Calculated properties

Q: What does r2SCAN+rVV10 give for BaZnSiO4 (P63, hexagonal)?
A: The magnetization M is 0.00 Bohr magnetons per atom.

Task: estimate the r2SCAN result for BaSn2O3 (C2/c, monoclinic).
Answer: bulk modulus B_0 44 GPa

Q: What does r2SCAN+U give for Fe4O5 (Cmcm, orthorhombic) (remark: without LO-TO splitting)?
A: The top zone-centre optical mode is 605 cm^-1.

Task: estimate the r2SCAN result for Sc5Bi4Te (I4/m, tetragonal).
Answer: second-highest principal plasma energy divided by the highest 1, solar absorptance α_s (flat surface) 57 %, daylight transmittance at a film thickness of 10 nm 28 %, plasmonic quality factor −ε_1/ε_2 at 633 nm 0.00, reflectance at 633 nm 44 % and ΔR between polarizations at 633 nm 0 points

Q: What does DD-r2SCANH with spin-orbit coupling give for RaZrO3 (Pm-3m, cubic)?
A: The offset of the lowest direct gap above the band gap computed with DD-r²SCANH is 0.02 eV.

Q: What does phonons at Γ and the response to a field (r2SCAN+rVV10) give for β-GaTe?
A: The static permittivity entered in the AMSET transport calculation is 10.1 and the polar phonon effective energy ħω_eff is 25 meV.

Q: What does Boltzmann equation in PET-MAD, on a structure that the potential relaxed and DFT didn't give for Y2O2S (P-3m1, trigonal) (temperature: 600)?
A: The average lattice thermal conductivity at 600 K from the Boltzmann transport equation with a machine-learned potential is 6.48 W/(m·K), the phonon thermal conductivity in the direction of highest conductivity at 600 K from Boltzmann transport calculations with an ML potential is 7.18 W/(m·K), the smallest principal value of the MLIP-based BTE lattice thermal conductivity tensor at 600 K is 5.08 W/(m·K), the ratio of κ_L along the most conductive direction to that along the least conductive at 600 K (Boltzmann transport, ML interatomic potential) is 1.41, the average lattice thermal conductivity without isotope scattering at 600 K from the Boltzmann transport equation with a machine-learned interatomic potential is 6.49 W/(m·K) and the MLIP-BTE average phonon linewidth normalized by frequency at 600 K is 2.70 %.

Task: estimate the r2SCAN result for Na2LiAu4 (R-3m, rhombohedral).
Answer: root mean square Fermi velocity 9.69 10⁵ m/s, intraband plasma frequency for a-axis polarisation 4.15 eV, plasma frequency along the b axis 4.15 eV and plasma frequency for light polarized along c 4.14 eV